Calculated properties

Crystal & System & Functional & Remark & Proton-to-deuteron diffusion coefficient ratio at 100 °C & Proton-to-deuteron diffusion coefficient ratio at 200 °C & Proton-to-deuteron diffusion coefficient ratio at 300 °C & Proton-to-deuteron diffusion coefficient ratio at 400 °C \\
\hline
H interstitial in an amorphous Ga-Zn mixed oxide (Ga:Zn = 1:1 by moles of metal) & 162-atom supercell, sample 7 & r2SCAN + transition-state theory & a learned potential made the glass; not checked against measurements & 1.1 & 1.2 & 1.2 & 1.3 \\
interstitial H in amorphous In-Ga-Zn oxide (In:Ga:Zn = 2:1:1) & 171-atom sample no. 6 & r2SCAN + transition-state theory & a learned potential made the glass; not checked against measurements & 1.9 & 1.7 & 1.6 & 1.5 \\
H interstitial in an amorphous In-Ga mixed oxide (In:Ga = 1:5 by moles of metal) & 180-atom supercell, sample 4 & r2SCAN + transition-state theory & a learned potential made the glass; not checked against measurements & 2.0 & 1.7 & 1.5 & 1.4 \\
hydrogen interstitial in low-density a-InGaZnO₄ with a density of 5.24 g cm⁻³ & 168-atom supercell, sample 6 & r2SCAN + transition-state theory & a learned potential made the glass; not checked against measurements & 2.7 & 2.2 & 2.0 & 1.8 \\
H_i defect in amorphous In-Ga-Zn oxide, cation ratio In:Ga:Zn = 2:1:3 & 162-atom supercell, sample 5 & r2SCAN + transition-state theory & a learned potential made the glass; not checked against measurements & 1.7 & 1.7 & 1.6 & 1.5 \\
H interstitial in an amorphous In-Ga mixed oxide (In:Ga = 2:1 by moles of metal) & 180-atom supercell, sample 6 & r2SCAN + transition-state theory & a learned potential made the glass; not checked against measurements & 3.5 & 2.5 & 2.1 & 1.8 \\
H_i defect in amorphous In-Ga-Zn oxide, cation ratio In:Ga:Zn = 4:2:3 & 168-atom supercell, sample 1 & r2SCAN + transition-state theory & a learned potential made the glass; not checked against measurements & 2.6 & 1.9 & 1.6 & 1.5 \\
interstitial H in amorphous In-Ga-Zn oxide (In:Ga:Zn = 3:1:1) & 168-atom sample no. 8 & r2SCAN + transition-state theory & a learned potential made the glass; not checked against measurements & 3.2 & 2.3 & 2.0 & 1.8 \\
H interstitial in an amorphous In-Zn mixed oxide (In:Zn = 1:3 by moles of metal) & 153-atom supercell, sample 4 & r2SCAN + transition-state theory & a learned potential made the glass; not checked against measurements & 2.0 & 1.6 & 1.5 & 1.4 \\
interstitial H in amorphous In-Ga-Zn oxide (In:Ga:Zn = 1:1:4) & 156-atom sample no. 3 & r2SCAN + transition-state theory & a learned potential made the glass; not checked against measurements & 2.9 & 2.2 & 1.9 & 1.7 \\
interstitial H in amorphous In-Zn oxide (In:Zn = 5:1) & 174-atom sample no. 3 & r2SCAN + transition-state theory & a learned potential made the glass; not checked against measurements & 3.3 & 2.2 & 1.8 & 1.6 \\